DFT results

[DFT-r2SCAN] Co5Ni2Ga (Amm2, no. 38): average DOS within approximately ±0.4 eV of the Fermi level = 0.790 states/eV per atom, spin polarization ratio near the Fermi energy = -60.47 %, largest on-site spin moment = 1.978 μ_B
[DFT-r2SCAN] Zr3ZnIn2 (P4/mmm), (110) surface, 6.5 Å film: mean distance to the closest neighbouring atom = 2.984 Å, film thickness (nucleus to nucleus) = 4.676 Å, min. internuclear distance = 2.856 Å
[optPBE-vdW] Zr3PdCu2Al3 (P-62m): average DOS within approximately ±0.4 eV of the Fermi level = 0.588 states/eV per atom
[HSEsol] BaSeS (Cmcm, no. 63), freestanding sheet, N = 3 layers: ionization energy = 5.11 eV
[r²SCAN+rVV10] Pb3S2Se (P2_1/m, no. 11), (010) surface, 12.0 Å slab (remark: doubtful: it includes the strain energy of another functional's geometry): γ_surf = 0.31 J m⁻²
[DFT-PBEsol] CaMg2S3 (P-3m1, no. 164), neutral magnesium self-interstitial, periodic cell with 24 atoms (remark: doubtful): M_tot per cell = 0.222 μ_B, largest on-site spin moment = 0.074 μ_B
[LAK] NbRhCu4 (F-43m), Ir substituting for Rh, 1 in 4: average DOS within approximately ±0.4 eV of the Fermi level = 0.346 states/eV per atom
[PET-OMAD-S (machine-learned potential)] Ag8Al (I4/mmm): elastic stiffness c44 = 50.60 GPa, isotropic Poisson ratio (VRH) = 0.348, aggregate compressional wave velocity V_P = 4.065 km s⁻¹, transverse wave speed c_T in a polycrystalline solid = 1.960 km s⁻¹, elastic Debye temperature θ_D = 258.0 K
[DFT-PBEsol] SrCa3Zn (Cm, no. 8), (010) surface, 4.1 Å slab (remark: doubtful): average DOS within approximately ±0.2 eV of the Fermi level = 1.012 states/eV per atom
[HISS] LiBa2CuP2 (P-6m2, no. 187), (11-20) surface, 6.4 Å slab: calculated E_gap = 1.34 eV
[DFT-PBEsol] NbMoCr4 (F-43m, no. 216), rhenium substitutional on molybdenum, 1 in every 4 substituted: substitution energy E_sub = -0.14 eV
[HSE12s] AuInBi (P6_3mc, no. 186), (10-10) surface, 7.8 Å slab: calculated E_gap = 0.00 eV